With r2SCAN molecular dynamics, we obtain for the recoil ejection of Hf from the surface of reconstructed, unterminated monoclinic HfO$_2$ (001) (kick 50° from the outward normal at a random open azimuth to the Hf atom, which has 5 Hf-O bonds to the surface and lies 0.92 Å below the highest atom, 1.06 nm² cell at 0 K, one trajectory after a recoil of 41.04 eV, the departing fragment being the kicked atoms with any ligands that hung on them, less any that have broken away) (remark: may be off, as the trajectory didn't conserve energy well) a vertical rise of the escaping fragment at 113.46 fs of 3.52 Å, a vertical rise of the escaping fragment at 140.83 fs of 4.00 Å, a vertical rise of the escaping fragment at 188.01 fs of 4.50 Å and a vertical rise of the escaping fragment at 240.77 fs of 5.00 Å. With r2SCAN+rVV10, we obtain for the reaction Si-O + CH3OH → Si-OCH3 + H-O of one molecule with one Si-O bond in phosphosilicate glass with one P to eight Si (modelled as Si32P4O74) (at one 1.63 Å bond picked for a low transition state and for a low product, with the attacked Si bonded to 4 O, and the leaving O to 2 Si at an angle of 126° to the bond, in the product) (remark: the glass is a bond-switching model) a partial charge of the attacked silicon from Bader analysis of 3.26 e, a Bader charge of the leaving oxygen of -1.48 e, a q$_{Bader}$(O of the molecule) of -1.39 e and a q$_{Bader}$(transferred H) of 0.67 e. Calculations on the loss of one N atom from adsorbed N$_2$O to the Rh(111) surface, leaving NO* and N*, at an oxygen precoverage of 9.9 atoms per nm² (periodic surface cell of 1.01 square nanometres) with rev-vdW-DF2 (remark: not checked against measurements; the layer rearranges into a higher form than its reference, and a lower one may exist; the search may have missed a lower arrangement of the layer) yield a ΔE of reaction with adsorbates at infinite separation of 0.29 eV. With r²SCAN, we obtain for Ar at the Σ5 symmetric tilt grain boundary with [001] tilt axis and (310) GB plane in bcc Mo (Γ = 1/0.78 atoms/nm²) (remark: not checked against measurements) a segregation energy to the free surface, referenced to a substitutional solute in bulk Mo, without solute migration to another surface site after cleavage (negative favours segregation) of -8.38 eV. Calculations on the band of the O-H stretch of OH bonded to Si (one mode per cell) at the reacting site after the step Si-O-H* + HfCl4 → Si-O-HfCl3* + HCl (earlier: SiCl4 binds at O-H and loses Cl as HCl, then H2O replaces the grafted group's Cl with OH, releasing HCl (three times)) on α-cristobalite SiO$_2$(101) surface with 4.9 single silanol groups per nm² (slab model with a cell area of 1.6 nm²) with r2SCAN+rVV10 (remark: not checked against measurements; the product may have lower forms) yield a surface-normal component of the infrared intensity per cell of 41 km/mol. Calculations on the S PKA in tungsten disulphide (2H, atom with 3 W neighbours, 150-atom supercell, 0 K, lattice constants from r2SCAN+rVV10, PKA direction ≈3° from [0001], 47° from the direction to a bonded neighbour, path passing 0.2 Å from the S atom 3.1 Å along it, one MD run with a 35.7 eV PKA) with r2SCAN molecular dynamics (remark: may be off, as a trajectory didn't conserve energy well) yield a PKA kinetic energy at t = 3.88 fs of 32.35 eV, a PKA kinetic energy at t = 5.51 fs of 28.98 eV, a PKA kinetic energy at t = 8.17 fs of 22.63 eV, a PKA kinetic energy at t = 12.33 fs of 14.36 eV, a PKA kinetic energy at t = 18.34 fs of 2.90 eV and a PKA kinetic energy at t = 26.39 fs of 2.00 eV. Calculations on a C atom (bonded to 3 H and N; one of 6 alike) of intact adsorbed HfCp(NMe2)3 on clean β-Si$_3$N$_4$(0001) slab (surface coverage 0.67 nm⁻²) with PBEsol ΔSCF on r2SCAN+rVV10 geometries (remark: its lab check passed, but had no case like this; the surface is metastable, as it has a lower form; partly dissociated, with a bond stretched by over 18%; at best metastable, as a reacted form is lower) yield a binding energy E$_b$ of the carbon 1s level with respect to the vacuum level of the surface without adsorbates (calibrated to one measured line) of 291.15 eV. With PBE0-D3(BJ)//ωB97X-D3(BJ), we obtain for the gas-phase abstraction Pt(MeCp)(CH3)3 + Br → Pt(cyclo[C(CH2)CHCHCHCH])(CH3)3 + HBr (remark: the same calculation in ωB97M-V missed its lab check on activation energies; the saddle lies below the separated products) an activation enthalpy at 298 K relative to the separated reactants on the doublet surface of -14.8 kJ mol⁻¹.